DFT results

When an N atom (in C4H12N2Si; bonded to 2 C and Si; N-C 1.45 Å, N-Si 1.71 Å) of the adsorbed product of the step N-SiH(NMe2)2* + H → N-SiH(NMe2)(NMeCH2)* + H2 (earlier: SiH(NMe2)3 binds at N-H and loses NMe2 as HNMe2) on β-Si3N4(0001) surface with 6.0 NH2 and 6.0 NH groups per nm² (coverage 0.67 per nm²) is calculated with r2SCAN ΔSCF on r2SCAN+rVV10 geometries (remark: not checked against measurements; the product may have lower forms), the N 1s core-level shift relative to N bonded to 2 C and Si in gas-phase SiH(NMe2)3 is -1.07 eV, the N 1s core-electron binding-energy shift excluding final-state relaxation, relative to N coordinated by 2 C and Si in gas-phase SiH(NMe₂)₃ is -0.22 eV and the screening part of the nitrogen 1s chemical shift, ref. N bound to 2 C and Si in gaseous 3DMAS is -0.85 eV.
We ran rev-vdW-DF2 on the elementary step CuO(cod)(ads) → CuO(ads) + cod(ads) on Cu(111) (cod: 1,5-cyclooctadiene) (remark: this method missed its lab check; the saddle has no imaginary mode on a rigid slab) and found that its activation energy from the adsorbed reactant is 1.14 eV.
When an O atom (of a hydroxyl; neighbours Ga at 1.89 Å (which has 5 O); H at 0.963 Å; 0.96 Å from the defect) at interstitial H (charge -1; as a hydroxyl; nearest metals Ga at 2.4 Å, Zn at 2.7 Å, Ga at 2.8 Å, Ga at 3.0 Å and Ga at 3.0 Å) in amorphous Ga-Zn oxide (Ga:Zn = 2:1) is calculated with r2SCAN meta-GGA (remark: such values missed their lab check; a learned potential made the glass; metals trap two of the electrons), the ¹⁷O QCC (C_Q) is -7.56 MHz and the η (EFG) is 0.59.
We ran r2SCAN meta-GGA on a S_O-S_O pair in monoclinic HfO2 in No. 14 (charge 0, on the O site with 3 Hf at 2.04 to 2.14 Å, atom: Hf with 5 O at 2.07 to 2.31 Å and 2 S at 2.39 to 2.43 Å, 2.4 Å from the defect) and found that its QTAIM atomic charge of Hf in the ground state is 2.44 e and its defect-induced change in the Bader charge on hafnium is -0.21 e.
We ran PBE0-D3(BJ) on r2SCAN+rVV10 geometries on the reaction Si-O + NH3 → Si-NH2 + H-O of one molecule with one Si-O bond in amorphous phase of TiSi2O6 (mean over 3 typical bonds) (remark: the same calculation in r2SCAN+rVV10 missed its lab check on reaction energies; a learned potential made the glass; the search is unsure in glasses with a metal; at some sites the attacked bond doesn't fully break; at some sites it includes a lasting rearrangement of the glass) and found that its reaction energy relative to the gas-phase molecule and the pristine glass (negative = exothermic) is 0.76 eV.
We ran ωB97M-V with measured sublimation enthalpies on the reaction Ni(acac)2(g) + 3/2 HCHO(g) → Ni(s) + 3 C2H2(g) + 11/2 CO(g) + 11/2 H2(g) (acac: acetylacetonate) (remark: this method missed its lab check) and found that its ΔH_r at 298 K is 10.54 eV.
When the reactant complex of the gas-phase oxidative addition Ir(EtCp)(CO) + SiH2Cl2 → Ir(SiH2Cl)(EtCp)Cl(CO) (triplet) is calculated with PW6B95-D3(BJ)//ωB97X-D3(BJ) (remark: not checked against measurements; strong spin-orbit coupling is left out), the ΔH_298 with respect to the isolated reactants is -32.1 kJ mol⁻¹.
When the ligand transfer F* + HCOOH → HCOO* + HF, which hands HCOO to a top Zr atom (originally bonded to 5 F and 3 O) on fluorinated m-ZrO2(-111) with 18.0 F/nm² (1.33 nm² cell) is calculated with transition-state theory on HSE06-D3(BJ)//r2SCAN+rVV10 (remark: r2SCAN+rVV10 missed its lab check on barriers; the products lie above the transition state; the starting site has a lower form; the surface is metastable, as it has a lower form), the log10 of the rate per empty site in s⁻¹ for gas-phase reactant at 1 Torr crossing the barrier at 250 °C is 3.0, the log10 of the rate per empty site in s⁻¹ for gas-phase reactant at 1 Torr crossing the barrier at 350 °C is 2.6, the log10 k (k in s⁻¹) at 150 °C, starting from the adsorbed state is 2.2, the log10 k (k in s⁻¹) at 250 °C, starting from the adsorbed state is 4.1 and the log10 k (k in s⁻¹) at 350 °C, starting from the adsorbed state is 5.4.
When Rh migration by the vacancy mechanism in TaN in P-6m2 (on N's site, paired with a vacancy of N) is calculated with PBEsol on r2SCAN geometries (remark: the same calculation in r2SCAN missed its lab check), the diffusion activation energy at constant vacancy concentration is 2.75 eV.
When the Hg_In defect in bixbyite In2O3 in No. 206 (charge 0, spin 1/2, on the In site with 6 O at a mean 2.19 Å, about C2 symmetry, nucleus: O with 3 In at 2.17 to 2.22 Å and 1 Hg at 2.25 Å, 2.81 Å from the atom with the most spin, mean of 2 alike) is calculated with HSE06 hybrid DFT, the smallest-magnitude principal value of the ¹⁷O hyperfine tensor is -4.44 MHz, the intermediate-magnitude principal value of the ¹⁷O hyperfine tensor is -4.61 MHz, the ¹⁷O HFC principal value A_ii (greatest in magnitude) is -87.2 MHz and the core-polarisation term of the isotropic ¹⁷O HFCC is 24.1 MHz.
When Mn on Ga's site next to a vacancy of Ga in wurtzite GaN in P63mc (charge -2, spin 3/2, about Cs symmetry, nucleus: Ga with 4 N at 1.94 to 1.95 Å, 3.2 Å from the atom with the most spin, mean of 2 alike, the lower in isotropic coupling's size of 2 such) is calculated with PBEsol on HSE06 geometries (remark: may be spin-contaminated), the nuclear quadrupole coupling constant (NQCC) of gallium-69 is -1.40 MHz and the local spin population from Voronoi analysis is 0.009 electrons.
We ran r2SCAN meta-GGA on Cl at the Σ5 (210)[001] symmetric tilt grain boundary in fcc Au (one solute atom per 0.76 nm²) (remark: only its sign was checked against measurements) and found that its Rice-Wang ΔW_sep per solute, most favorable free-surface site on either side of the fracture (< 0 embrittling) is -1.74 eV and its solute-induced change in work of separation, with the solute at its most stable site on either fracture surface is -0.37 J m-2.
When the band of the bend of OH bonded to Si (mixed with the motion of the slab's own bonds; the 3rd highest in wavenumber of 3 such; one mode per cell) at the reacting site before the step O-H* + SiMe2(NMe2)2 → O-SiMe(NMe2)2* + CH4 on a-SiO2 with 4.1 surface OH sites per nm² (1.5 nm² cell) is calculated with rev-vdW-DF2 (remark: such values missed their lab check in r2SCAN+rVV10; one small patch, and a learned potential made the glass; less sure, as it couples to atoms that were held), the ω_harm is 818 cm^-1.
We ran DD-PBE0 on HSE06 geometries on the Ru_i defect in α-Al2O3 in No. 167 (charge +3, spin 1/2, about C1 symmetry, nucleus: Al with 6 O at 1.85 to 1.99 Å, 3.37 Å from the atom with the most spin, the higher in isotropic coupling's size of 2 such) (remark: the isotropic part lacks core polarization) and found that its isotropic hyperfine parameter a for ²⁷Al is 8.43 MHz and its ²⁷Al anisotropic hyperfine constant b (A∥ = a + 2b) is 1.26 MHz.
When the reaction Ru(dmpd)2* → Ru(CH3C(CH)CHC(CH2)CH3)(dmpd)* + H* on Ru(0001) precovered with 7.5 NH per nm² (1.59 nm² cell, dmpd: 2,4-dimethylpentadienyl) is calculated with optB88-vdW//rev-vdW-DF2 (remark: the same calculation in rev-vdW-DF2 missed its lab check on clean surfaces' barriers; the layer has a lower arrangement that the search missed; it binds differently on the clean surface), the E_TS(covered) − E_TS(clean), both relative to the gas phase is 1.45 eV.
When a shorted capacitor of polar (Pca21) Hf0.5Zr0.5O2 (001) between Ta-ended TaN(111) electrodes (8 cation planes thick, ordered alloy, rock-salt TaN strained to fit the film, abrupt single-domain model, polarization counted from cubic fluorite, with 1/2 O removed and 1/2 F added for each outermost cation at its top interface, polarized toward the top interface) is calculated with PBEsol on r2SCAN+rVV10 geometries (remark: the same calculation in HSE06 missed its lab check; an electrode reconstructed), the electron barrier height for polarization directed away from the interface is 0.68 eV, the electron SBH at the interface on the head side of the polarization vector is 1.32 eV, the hole Schottky barrier height with polarization pointing away from the interface is 3.36 eV and the hole injection barrier at the electrode to which the polarization points is 2.73 eV.
We ran ωB97M-V/C-PCM//B3LYP-D4 on Si–H bond cleavage in the silicon cluster model Si(SiH3)3-H by HF2⁻ in aqueous solution (6 further explicit waters, etchant at 1 mol/L, associative path) (remark: this method missed its lab check) and found that its Gibbs energy of activation at 25 °C taken as the largest increase from the reactants or any preceding minimum is 116.3 kJ mol⁻¹ and its log10 k (Eyring, per bond, k in s⁻¹, 25 °C, 1 M etchant) is -7.6.
We ran r2SCAN+rVV10 on a Si atom (bonded to 2 Cl, and to 3 Ir of the surface) of intact adsorbed SiCl2 on bare Ir(111) (coverage 0.98 per nm²) (remark: at best metastable, as a reacted form is lower) and found that its minimum Si–Cl bond length is 2.04 angstrom, its maximum Si–Cl bond length is 2.16 angstrom, its shortest Si–Ir bond length to the surface is 2.30 angstrom, its longest Si–Ir bond length to the surface is 2.89 angstrom and its perpendicular height above the outermost heavy atom of the adsorbate-free substrate is 1.9 angstrom.
When a Vac_Zn-Al_Ga pair in monoclinic indium gallium zinc oxide InGaZnO4 in No. 10 (with its cations ordered, net spin 1 μB at charge +1 and 0 μB at charge 0) is calculated with DD-r2SCAN (remark: one charge is never the lowest (negative U); such values missed their lab check), the photon energy of vertical emission on electron capture at charge +1, if radiative is 0.55 eV, the vertical defect-to-conduction-band transition energy, initial charge 0 is 3.65 eV, the vertical emission energy for radiative hole capture at charge state 0 is 0.43 eV and the vertical valence-band-to-defect transition energy, initial charge +1 is 3.53 eV.
When an O atom (bonded to 2 In and 1 Ga at 1.83 to 2.14 Å) in amorphous In-Ga oxide (In:Ga = 1:1) (defect-free, quenched sample 6) is calculated with r2SCAN meta-GGA (remark: such values missed their lab check; a learned potential made the glass), the ¹⁷O QCC (C_Q) is 4.23 MHz and the η (EFG) is 0.72.
When randomly placed Ge atoms on Al sites in CuAl2 in I4/mcm (2.9 per 100 lattice sites, or 4% of the Al sites) is calculated with r2SCAN on PBEsol geometries, the density of states at the Fermi level is 0.31 states/(eV atom).
We ran r2SCAN+rVV10 on a single Cu adatom at a square-microfacet (A-type) step on the Pd(111) surface (remark: the slab's magnetism may be an artefact) and found that its adatom energy at the step bottom relative to the terrace is -0.793 eV.
We ran r2SCAN meta-GGA on the Co_Ge defect in zinc-blende GeSi in No. 216 (ordered model, neutral, 1 unpaired electron) (remark: rough, as its electronic state depends on the k-points) and found that its Co off-centering distance d_off is 0.05 angstrom.
We ran HISS on a F_i-Al_Si pair in 4H-SiC (on the hexagonal site of Si, net spin 0 μB at charge 0 and 1 μB at charge -1, in a metastable form at charge 0) (remark: one charge is never the lowest (negative U); such values missed their lab check) and found that its vertical defect-to-conduction-band transition energy, initial charge -1 is 3.65 eV.
We ran HSE06 on r2SCAN+rVV10 geometries on antipolar Pbca-HfO2 with 6.25% of the host cations replaced by magnesium and 3.12% of the oxygen sites left vacant to compensate (clamped to the polar phase's (111) plane at -2% biaxial strain, in its own lowest orientation, one quasi-random Hf30Mg2O62 cell) (remark: not checked against measurements) and found that its calculated bandgap (counting any defect levels) is 5.61 eV.
We ran LAK ΔSCF on r2SCAN geometries on an O atom (of a hydroxyl; neighbours Zn at 2.02 Å (which has 4 O), In at 2.31 Å (6 O), In at 2.33 Å (6 O); H at 0.968 Å; 0.97 Å from the defect) at an O vacancy holding two H (charge +2; as one H on metal and a hydroxyl; the missing O was bonded to 2 Ga and 1 Zn; nearest metals Ga at 1.8 Å, Zn at 1.9 Å, Ga at 2.8 Å, Ga at 3.2 Å and In at 3.5 Å) in amorphous In-Ga-Zn oxide (In:Ga:Zn = 10:1:1) (remark: a learned potential made the glass; without the cell's charged background, about 0.2 eV higher per unit of positive charge) and found that its O 1s BE shift vs. mean O BE of the defect-free film is 1.97 eV.
We ran HSE06 ΔSCF on an N atom (bonded to 1 Si at 1.85 Å and 3 Ga at 1.94 to 2.00 Å; bonded to the added Si; 1.4 Å into the GaN from the interface at the Ga face (0001) of GaN) at a Ga dangling bond (backed by three N) with Si in place of the Ga (charge 0; 0.6 Å into the GaN from the interface at the Ga face (0001) of GaN) in a stack of SiO2 on polar-face GaN (remark: atoms' shifts narrowly missed their lab check; one small model of the interface) and found that its N 1s binding energy shift referenced to the average in the interior of defect-free GaN is -0.29 eV.
We ran r2SCAN on HSE06 geometries on a H_i-Mg_Hf pair in hafnium zirconium oxide HfZrO4 in No. 7 (polar orthorhombic phase, Hf and Zr in alternate (001) planes, charge 0, spin 1/2, about C1 symmetry, nucleus: O with 1 Hf at 2.00 Å, 1 Zr at 2.10 Å and 1 Mg at 2.13 Å, 2.65 Å from the atom with the most spin) (remark: this charge is never the stable one; in a test radical the isotropic part was over 25% off the all-electron value) and found that its isotropic hyperfine parameter a for ¹⁷O is -13.0 MHz and its axial component of the ¹⁷O hyperfine tensor, (A∥ − A_iso)/2 is -11.8 MHz.
When the recoil ejection of Co from the surface of bare Co(0001) slab (kick along the outward normal to the Co atom, which has 9 Co-Co bonds to the surface and is outermost, 0.63 nm² cell at 0 K, one trajectory after a recoil of 6.708 eV) is calculated with r2SCAN molecular dynamics, the site-projected magnetic moment of the Co (atomic spheres) at 108.7 fs is 2.50 μB, the site-projected magnetic moment of the Co (atomic spheres) at 140.84 fs is 2.50 μB and the site-projected magnetic moment of the Co (atomic spheres) at 175.39 fs is 2.48 μB.
When the Pt_N defect in hexagonal vanadium nitride VN in No. 187 is calculated with r2SCAN meta-GGA, the Pt Bader charge is -0.85 e, the atomic magnetic moment of platinum is 0 μB, the relaxation volume ΔV_rel is 17.3 Å^3, the shortest platinum-vanadium distance is 2.21 angstrom and the shortest platinum-nitrogen distance is 2.30 angstrom.
When the transition state of the gas-phase oxidative addition Ru(acac)2(CO) + N2H4 → Ru(acac)2(NH2)2(CO) (singlet path, step 1 of 2; acac: acetylacetonate) is calculated with ωB97X-D3(BJ) (remark: spin-contaminated), the length of the N-N bond cleaved in the reaction is 1.43 angstrom, the MBO(N–N), bond broken by the reaction is 1.06, the bond distance d_Ru–N of the shorter bond created by the reaction is 2.07 angstrom, the Ru-N Mayer index, shorter of the reaction's new bonds is 0.53, the Ru-N distance, longer of the reaction's new bonds is 2.41 angstrom and the Mayer bond order of the longer Ru-N bond formed in the reaction is 0.18.
We ran HSE06 ΔSCF on HSE06+D3(BJ) geometries on an O atom (bonded to 3 Hf at 1.96 to 2.24 Å; 1.9 Å from the defect's centre; 3.8 Å into the amorphous HfO2 from the interface) at an O vacancy (charge +2; 4.2 Å into the amorphous HfO2 from the interface) in a stack of 1L WSe2 covered by amorphous HfO2 (remark: atoms' shifts narrowly missed their lab check; one small model of the interface; atoms move off their sites) and found that its oxygen 1s binding energy minus its average over the interior of the amorphous HfO2 lacking the defect is 0.44 eV.